1. InGaZnO4 (amorphous, low density, 5.53 g/cm³), O atom (bonded to 1 Ga and 2 Zn; 3.39 Å from the defect) at interstitial H (charge -1; as H on metal; nearest metals Ga at 1.5 Å, Ga at 2.5 Å, Zn at 2.8 Å, Ga at 3.3 Å and Ga at 3.4 Å): DFT (r2SCAN) (remark: such values missed their lab check; a learned potential made the glass; usually not the lowest form at this charge; includes a lasting rearrangement of the glass) ¹⁷O quadrupole coupling C_Q (eQV_zz/h) 4.83 MHz, η (EFG) 0.24